DFT results

| Compound | Symmetry | Case | Functional | Remark | Surface energy [J m⁻²] |
|---|---|---|---|---|---|
| Ge$_{4}$Re$_{3}$Te$_{3}$(211) | #229 | - | r2SCAN+rVV10 | - | 1.25 |
| NbVO$_{5}$(001) | #75 | - | r2SCAN+rVV10 | may be polar | 0.81 |
| Pd2Pt | Pnma | (210) surface | r2SCAN+rVV10 | - | 1.99 |
| LuBN$_{2}$(10$\bar{1}$) | #4 | - | r²SCAN | - | 1.57 |
| B11 TiCu(102) | - | - | r²SCAN | - | 2.15 |
| NaThS$_{2}$(10$\bar{1}$7) | #166 | - | r2SCAN+rVV10 | - | 0.69 |
| Ba$_{3}$Sr$_{3}$Ag$_{4}$Te$_{14}$(10$\bar{1}$2) | #176 | - | r2SCAN+rVV10 | perhaps lowered by a distortion | 0.50 |
| CuPS | Pnma | (010) surface | r²SCAN | - | 0.56 |
| CuAl4BSe8 | F-43m | (210) surface | r²SCAN | - | 0.15 |
| ErTaRu2 | Fm-3m | (210) surface | r²SCAN | - | 2.32 |
| ZrSi2 | P42/nmc | (102) surface | r²SCAN | - | 1.74 |
| Rb$_{2}$KAg$_{9}$Au$_{6}$(110) | #62 | - | r²SCAN | - | 0.66 |
| Rb$_{3}$Au$_{3}$Zn$_{4}$(10$\bar{1}$2) | #164 | - | LDA | - | 0.60 |
| MgAuGa(110) | #129 | - | r²SCAN | - | 0.67 |
| Y$_{2}$Cu$_{3}$Zn$_{8}$Al$_{6}$(0001) | #166 | - | r²SCAN | - | 1.16 |
| Re$_{2}$Al(001) | #139 | - | r²SCAN | - | 2.89 |
| Zr$_{5}$Cu$_{4}$(105) | #139 | - | r²SCAN | - | 1.91 |
| Ca$_{2}$Ta$_{2}$O$_{7}$(001) | #4 | - | r²SCAN | - | 0.57 |
| Y$_{2}$Sc$_{4}$SiS$_{5}$(131) | #12 | - | r²SCAN | - | 0.72 |
| CsScO(CO$_{3}$) | #189 | (10$\bar{1}$0) slab | r2SCAN+rVV10 | - | 0.66 |
| LuCuO$_{2}$(10$\bar{1}$1) | #194 | - | r²SCAN | - | 1.12 |
| Cd$_{4}$Sb$_{3}$As(100) | #4 | - | r2SCAN+rVV10 | - | 0.54 |
| CuAlGeSiAs4 | I-4 | (001) surface | r²SCAN | - | 0.82 |
| Hf2BeC2 | R3m | (01-15) surface | r²SCAN | - | 2.28 |